- CdGa2SnAs4 in I-42m: GGA-PBEsol lowest optical phonon at the zone centre (negative if imaginary) 54.20 cm⁻¹
- InS in R-3m, rhombohedral, -1% equibiaxial strain in (0001): PET-OMAD-S+D3(BJ) (machine-learned potential) lowest optical phonon at the zone centre (negative if imaginary) 64.66 cm⁻¹
- BaAuGa2Al in I-4m2, tetragonal: DFT-LDA formation energy -0.52 eV per atom
- 1T-VSe2, (0001) biaxial strain, ε_∥ = +1.6%, ε_⊥ = 0: DFT-LDA density of states within about 0.2 eV of the Fermi level 0.781 states/eV per atom, mean Fermi velocity 2.539 10⁵ m/s, spin polarisation near the Fermi level 2.08 %, largest spin moment on one atom 0.483 μB, energy relative to the unstrained cell 4.939 meV/atom, mean in-plane stress, positive in tension 2.756 GPa